HSE06 run on gallium(III) nitride, fluorine–tin complex (Fᵢ–Sn_Ga), charge +1, spin 1/2, about C1 symmetry, nucleus: Ga with 4 N at 1.94 to 1.95 Å, 1.95 Å from the atom with the most spin (remark: the isotropic part lacks core polarization) finished: principal ⁶⁹Ga hyperfine value (smallest in size) = -73.8 MHz, principal ⁶⁹Ga hyperfine value (middle in size) = -75.4 MHz, principal ⁶⁹Ga hyperfine value (largest in size) = -80.5 MHz